When a Ga dangling bond (backed by two As and one O) with Mg in place of the Ga near the interface of Al2O3 on Ga-terminated GaAs(001) (d = 0.7 Å into GaAs, measured from interface 1 (Al₂O₃ on the upper, cation-terminated (001) face of GaAs)) is calculated with HISS (remark: one site in one model; a metastable level in HSE06; the defect moves or rebonds away from this site; the same calculation in HSE06 missed its lab check), the +2/+1 CTL relative to the GaAs VBM is 0.43 eV.